With r2SCAN meta-GGA, we obtain for Ag4O3 (#141) (remark: the magnetic order is undecided) a net spin moment of 0.00 Bohr magnetons per atom.

With r2SCAN+rVV10, we obtain for BiGe3Te6 (#2) a net spin moment of 0.00 Bohr magnetons per atom.

With r2SCAN+rVV10, we obtain for BiCuMo2O8 (#12) a net spin moment of 0.00 Bohr magnetons per atom.

With r2SCAN meta-GGA, we obtain for SrIrP (P213) a net spin moment of 0.00 Bohr magnetons per atom.

Calculations on As2Te2S (R-3m) with r2SCAN+rVV10 yield a net spin moment of 0.00 Bohr magnetons per atom.

With r2SCAN+rVV10, we obtain for stannite Ag2CdGeSe4 (#121) a net spin moment of 0.00 Bohr magnetons per atom.

Calculations on Ni21Sn2B6 (#225) with r2SCAN meta-GGA yield a net spin moment of 0.05 Bohr magnetons per atom.

Calculations on Ni6ZnSb (#187) with r2SCAN meta-GGA (remark: the magnetic order is undecided) yield a net spin moment of 0.00 Bohr magnetons per atom.

With r2SCAN meta-GGA, we obtain for ThW2SiC (#63) a net spin moment of 0.00 Bohr magnetons per atom.

Calculations on Sb3Te2 (R-3m) with r2SCAN meta-GGA yield a net spin moment of 0.00 Bohr magnetons per atom.

With HSE06+D3, we obtain for ordered GaSb0.5As0.5 (#122) a net spin moment of 0.00 Bohr magnetons per atom.

Calculations on Mn5B3 (#140) with r2SCAN meta-GGA yield a net spin moment of 1.08 Bohr magnetons per atom.

With r2SCAN meta-GGA, we obtain for AuAl16Ti7O40 (Fmm2) (remark: the magnetic order is undecided) a net spin moment of 0.02 Bohr magnetons per atom.

Calculations on chalcopyrite BeGeAs2 with HSE06+D3 yield a net spin moment of 0.00 Bohr magnetons per atom.

With r2SCAN+rVV10, we obtain for MnGe2Se4 (#2) a net spin moment of 0.00 Bohr magnetons per atom.

Calculations on ScPdZn (P-62m) with r2SCAN meta-GGA yield a net spin moment of 0.00 Bohr magnetons per atom.

Calculations on kesterite-type Ag2ZnGeSe4 with r2SCAN+rVV10 yield a net spin moment of 0.00 Bohr magnetons per atom.

With r2SCAN meta-GGA, we obtain for Bi25VO40 (#5) a net spin moment of 0.00 Bohr magnetons per atom.

Calculations on cubic BaVO3 with r2SCAN meta-GGA yield a net spin moment of 0.20 Bohr magnetons per atom.

Calculations on Au2C3S3 (#12) with r2SCAN meta-GGA yield a net spin moment of 0.00 Bohr magnetons per atom.

Calculations on BiZrO4 (#2) with HSE06 hybrid DFT yield a net spin moment of 0.00 Bohr magnetons per atom.

With r2SCAN+rVV10, we obtain for Cs3OI (#221) a net spin moment of 0.00 Bohr magnetons per atom.

Calculations on Cu2ZnGeTe2S2 (#31) with HSEsol yield a net spin moment of 0.00 Bohr magnetons per atom.

Calculations on TbBi2O4Br (P4/mmm) with r2SCAN+D4 (remark: 4f moments left out) yield a net spin moment of 0.00 Bohr magnetons per atom.